DFT results

Task: estimate the OFR2 result for TiZrCN in P4mm.
Answer: average DOS within approximately ±0.2 eV of the Fermi level 0.255 states/eV per atom